First-principles data

Q: What does r2SCAN+U give for SrLaFeO4 (space group I4mm)?
A: The magnetic moment is 0.00 μB/atom.

Q: What does r²SCAN give for monoclinic PdRhEu₂ (space group P2₁/m, monoclinic) (remark: the magnetic order is undecided)?
A: The magnetic moment is 3.41 μB/atom.

Task: estimate the r2SCAN+U result for triclinic FeLiF₄ (space group P1̄, triclinic).
Answer: magnetic moment 0.28 μB/atom

Task: estimate the r2SCAN+rVV10 result for triclinic Hg₃SeS₃ (space group P1, triclinic).
Answer: magnetic moment 0.00 μB/atom

Task: estimate the GGA-PBE result for trigonal BiLi₃K (space group P3̄m1, trigonal).
Answer: magnetic moment 0.00 μB/atom

Q: What does GGA-PBE give for tetragonal CrVH (space group P4/nmm, tetragonal)?
A: The magnetic moment is 0.00 μB/atom.

Task: estimate the r²SCAN result for WCl6 (space group R-3).
Answer: magnetic moment 0.00 μB/atom

Task: estimate the r2SCAN+rVV10 result for Cs4SnF6 (space group C2).
Answer: magnetic moment 0.00 μB/atom